Simulation summary

Task: estimate the r2SCAN shifted to the HSE06 gap + SOC result for RbAtF2 (R-3m).
Answer: long-wavelength refractive index 1.63, ion-clamped dielectric constant 2.64, 589 nm refractive index 1.67, long-wavelength birefringence 0.117, birefringence (λ = 589 nm) 0.106 and direct-transition absorption onset at α = 1 × 10⁴ cm⁻¹ 2.94 eV

Q: What does r2SCAN+U give for Sn2Ni2BaO7 (I4/mmm)?
A: The conduction-band effective mass is 0.31 mₑ.

Task: estimate the r²SCAN result for Hf11N12 (P-1).
Answer: formation energy per atom -1.91 eV/atom

Task: estimate the r2SCAN+rVV10 result for SnLa3Sb2 (Immm).
Answer: ε_1 at 633 nm 4.4 and imaginary part of the dielectric function at 633 nm 8.9

Task: estimate the r²SCAN result for Sc2CO (R-3m).
Answer: plasma frequency ω_p 0.48 eV, Fermi velocity v_F (rms) 2.34 ×10⁵ m/s, figure of merit ρ_0λ 558 ×10⁻¹⁶ Ω m², minimum plasma frequency 0.43 eV, maximum Drude plasma frequency 0.50 eV and resistivity–mean free path product along the best axis 523 ×10⁻¹⁶ Ω m²

Q: What does r²SCAN give for Ga3Sr3Ge2SbO14 (P321)?
A: The Ga 4s PDOS per atom integrated over occupied states is 0.5, the centroid of the occupied Ga 4s PDOS (E_VBM = 0) is -5.31 eV, the Ga 4p PDOS per atom integrated over occupied states is 0.8, the centroid of the occupied Ga 4p PDOS (E_VBM = 0) is -3.04 eV, the Ge 4s PDOS per atom integrated over occupied states is 0.6 and the centroid of the occupied Ge 4s PDOS (E_VBM = 0) is -6.48 eV.

Q: What does r²SCAN give for Fe4ScP12 (Im-3)?
A: The Sc 3d PDOS per atom integrated over occupied states is 1.8, the occupied Sc 3d band center relative to the Fermi level is -2.88 eV, the Fe 3d PDOS per atom integrated over occupied states is 7.1, the occupied Fe 3d band center relative to the Fermi level is -1.46 eV, the P 3p PDOS per atom integrated over occupied states is 3.4 and the occupied P 3p band center relative to the Fermi level is -3.98 eV.

Task: estimate the r²SCAN result for Cu4Zr2As5 (I4/mmm).
Answer: formation energy per atom -0.49 eV/atom